Computed values

A surface Zr atom (bonded to 5 O, and to O of the adsorbate; 1.0 Å below the adsorbate-free surface's top heavy atom) beside intact adsorbed acetone on clean monoclinic ZrO₂(1̄11) surface (coverage = 0.75/nm2) was studied in r²SCAN ΔSCF on r²SCAN+rVV10 geometries (remark: its lab check passed, but had no case like this; a bond of the surface opens; less sure for a transition metal in a compound), where its core-level Zr 3d5/2 binding-energy shift (relative to the substrate's own line) equals -0.28 eV, its initial-state part of the Zr 3d5/2 shift (relative to the substrate's own line) equals -0.45 eV and its final-state (screening) part of the Zr 3d5/2 shift (relative to the substrate's own line) equals 0.17 eV.